Simulation summary

Formula; System; Functional; d_min(C_ads-Hf_surf) [angstrom]; Largest change in ruthenium-carbon bond length on adsorption [angstrom]; Maximum change in C–C bond length upon adsorption [angstrom]; Largest change in carbon-hydrogen bond length on adsorption [angstrom]
Ru(EtCp)2 adsorbed on bare monoclinic HfO2(-111); coverage 0.76 per nm², intact; r²SCAN+rVV10; 2.91; 0.033; 0.020; 0.011